DFT results

[DFT (r2SCAN)] monoclinic Cm4VO4Se4 (C2/m): electron effective mass m_e* along the b direction = 9.1 m_e, electron effective mass along c = 13 m_e
[DFT (r2SCAN)] NaZn(BH4)3 (P21/c): electron effective mass m_e* along the b direction = 0.81 m_e, effective mass m_n* for electrons 9° away from the c axis = 1.2 m_e, electron effective mass at 9° from the normal to the bc plane = 11 m_e
[r²SCAN+rVV10] rhombohedral RaThP2 (radium thorium phosphide) (R-3m): effective mass of electrons in the (001) plane = 0.32 m_e, electron effective mass along c = 0.27 m_e
[r²SCAN+rVV10] tetragonal ammonium tetrafluoroaluminate (P42/mbc): effective mass of electrons in the (001) plane = 0.53 m_e, electron effective mass along c = 0.55 m_e
[DFT (r2SCAN)] Li2SrZnF6 (R3): effective mass of electrons in the (001) plane = 0.63 m_e, electron effective mass along c = 0.60 m_e
[r²SCAN+rVV10] monoclinic C4H4Br2CuN8O6 (P21/c): electron m* at 14° relative to [10−1] = 28 m_e, electron m* at 13° relative to [101] = 43 m_e
[r²SCAN+U] NiTiTaO6 (P42nm): effective mass of electrons in the (001) plane = 11 m_e, electron effective mass along c = 14 m_e
[DFT (r2SCAN)] orthorhombic ZnRhF7 (zinc rhodium fluoride) (Imma): electron effective mass m_e* along the b direction = 48 m_e
[r²SCAN+U] orthorhombic RbU2O6 (rubidium uranium oxide) (Imma): electron effective mass m_e* along the b direction = 10 m_e
[DFT (r2SCAN)] LiSr2NTe (P4/mmm): effective mass of electrons in the (001) plane = 0.30 m_e, electron effective mass along c = 0.27 m_e
[DFT (r2SCAN)] trigonal GdO6Rb3Sb2 (P-3m1): effective mass of electrons in the (001) plane = 0.81 m_e, electron effective mass along c = 1.5 m_e
[DFT (r2SCAN)] monoclinic TbCuS2 (terbium copper sulfide) (P21/c): electron m* at 21° relative to [10−1] = 1.1 m_e, conduction-band effective mass normal to that direction = 0.36 m_e
[r²SCAN+rVV10] tetragonal ErW(CN)8·4H2O (P4/nmm): effective mass of electrons in the (001) plane = 46 m_e, electron effective mass along c = 49 m_e
[DFT (r2SCAN)] monoclinic Rb2Zn2O3 (rubidium zinc oxide) (C2/m): effective electron mass at 14° to the ab-plane normal = 0.43 m_e, conduction-band effective mass normal to that direction = 0.30 m_e
[r²SCAN+U] trigonal Cu2FeAlO4 (copper iron aluminum oxide) (P-3m1): effective mass of electrons in the (001) plane = 1.9 m_e
[r²SCAN+rVV10] tetragonal BrCl2GeITl2 (I4mm): effective mass of electrons in the (001) plane = 0.21 m_e, electron effective mass along c = 7.7 m_e
[DFT (r2SCAN)] monoclinic Cs5TlF6 (cesium thallium fluoride) (C2/m): electron effective mass m_e* along the b direction = 1.5 m_e, effective mass m_n* for electrons 11° away from the c axis = 1.7 m_e, electron effective mass at 11° from the normal to the bc plane = 3.1 m_e
[DFT (r2SCAN)] monoclinic H8O8PdSr2 (P21/c): electron effective mass at 2° from the normal to the bc plane = 1.4 m_e, effective mass m_n* for electrons 2° away from the c axis = 4.9 m_e, electron effective mass m_e* along the b direction = 25 m_e
[r²SCAN+U+rVV10] KCaMnBr5 (C2/c): effective electron mass at 4° to the ab-plane normal = 2.2 m_e, electron effective mass along a direction 4° from [100] = 2.8 m_e, electron effective mass m_e* along the b direction = 3.0 m_e
[r²SCAN+rVV10] triclinic C3H6LiO7P (P-1): electron m* at 21° relative to [110] = 1.4 m_e, electron m* at 17° relative to [1−10] = 5.7 m_e
[r²SCAN+U] monoclinic MnGaPaO5 (manganese gallium protactinium oxide) (C2/c): effective mass m_n* for electrons 4° away from the c axis = 44 m_e
[DFT (r2SCAN)] Mg3BN3 (P63/mmc): effective mass of electrons in the (001) plane = 0.31 m_e, electron effective mass along c = 0.50 m_e
[r²SCAN+U+rVV10] triclinic NaTl2MnBr6 (sodium thallium manganese bromide) (P-1): electron effective mass along a direction 6° from [100] = 1.7 m_e, electron m* at 19° relative to [1−1−1] = 3.8 m_e, electron effective mass m* along a direction tilted 16° from the reciprocal axis b* = 6.8 m_e
[r²SCAN+rVV10] monoclinic C16H13Br2ClN2O3 (P21): effective electron mass m*_e (∥ [101]) = 3.5 m_e, electron effective mass m_e* along the b direction = 48 m_e